We ran SevenNet-0 (machine-learned potential) on pseudobrookite-type aluminum titanate and found that its heat of formation is -3.06 eV/atom. In the lab, Al2TiO5 (Cmcm) shows a formation enthalpy of -2625.5 kJ/mol (298 K).

We ran GGA-PBE on Mo2Pt3Pd (Pmm2) (remark: doubtful: it includes the strain energy of another functional's geometry) and found that its heat of formation is -0.30 eV/atom.

We ran PET-OMat-S (machine-learned potential) on NiAuIn2 (C2/m) and found that its heat of formation is -0.15 eV/atom.

When AlIn2As2Sb (P3m1) is calculated with PET-OMAD-S (machine-learned potential), the heat of formation is -0.16 eV/atom.

When Co2AsI (P-6m2) is calculated with GGA-PBEsol, the heat of formation is 0.09 eV/atom.

When karrooite (MgTi2O5) (Cmcm) is calculated with RPBE (remark: doubtful: it includes the strain energy of another functional's geometry), the heat of formation is -2.92 eV/atom. In the lab, MgTi2O5 (Cmcm) shows a formation enthalpy of -2509.3 kJ/mol (298 K, solution calorimetry).

We ran PET-OMat-S (machine-learned potential) on Al2InTlBr8 (P-1) (remark: doubtful: it includes the strain energy of another functional's geometry) and found that its heat of formation is -1.07 eV/atom.

When SeS5 (C2) is calculated with PBE+D3(BJ), the heat of formation is -0.06 eV/atom.

When In3GaO6 (R3) is calculated with MACE-MPA-0+D3(BJ) (machine-learned potential), the heat of formation is -1.85 eV/atom.

We ran r²SCAN on monoclinic CoGe (C2/m) (remark: doubtful: it includes the strain energy of another functional's geometry) and found that its heat of formation is -0.06 eV/atom.

When SnCuAg2 (P21/m) is calculated with GGA-PBEsol, the heat of formation is 0.00 eV/atom.

When NiCoFe2 (P4/mmm) is calculated with GGA-PBE, the heat of formation is 0.00 eV/atom.

We ran LDA on Sb2STe2 (R3m) (remark: doubtful: it includes the strain energy of another functional's geometry) and found that its heat of formation is -0.16 eV/atom.

When Pb3Sn2Ge5 (C2) is calculated with r²SCAN (remark: doubtful: it includes the strain energy of another functional's geometry), the heat of formation is 0.15 eV/atom.

We ran MACE-MPA-0 (machine-learned potential) on HSnPO3 (Cc) (remark: doubtful: it includes the strain energy of another functional's geometry) and found that its heat of formation is -1.64 eV/atom.

When InSbSTe2 (R3m) is calculated with PBE+D3(BJ), the heat of formation is -0.22 eV/atom.